DFT results

| Formula | System | Functional | Remark | Arrhenius activation energy of molecular desorption (250 °C) [eV] | Log10 of the prefactor of molecular desorption in s⁻¹ (250 °C) | Log10 of the rate constant of molecular desorption in s⁻¹ (150 °C) | Log10 of the rate constant of molecular desorption in s⁻¹ (250 °C) | Log10 of the rate constant of molecular desorption in s⁻¹ (350 °C) |
|---|---|---|---|---|---|---|---|---|
| bare Ru(0001) slab | tetrakis(dimethylamido)hafnium adsorbed on a full inhibitor layer of pyridine (bound by pyridine → pyridine*; 2.5 per nm²), less one molecule per cell,, supercell area of 1.57 nm² | transition-state theory on r²SCAN+rVV10 | not checked against measurements; with estimated vibrations | 1.17 | 19.1 | 5.1 | 7.8 | 9.6 |